Q: What does DFT-r2SCAN give for Hf6O (space group R-3)?
A: The permittivity at 633 nm (ε1) is 5.6 and the permittivity at 633 nm (ε2) is 24.

Task: estimate the DFT-r2SCAN result for As6 Ca3 Y1 Zr2 (space group C2/m).
Answer: permittivity at 633 nm (ε1) 4.0 and permittivity at 633 nm (ε2) 13